Calculated properties

According to r²SCAN, the neutral point defect Nᵢ in tetragonal intermetallic YNb₂Fe₂ in I4/mmm, #139 (25-atom simulation cell) has a DOS near EF (about ±0.4 eV) of 0.705 states/eV per atom.

At the r2SCAN+D3(BJ) level, a neutral S vacancy (3-fold site) in Rb2CaZn2S4 in C2/m (36-atom cell) shows a calculated max. energy gap near EF of 2.135 eV and a calculated energy of the lowest unoccupied state relative to the highest occupied state of 2.135 eV.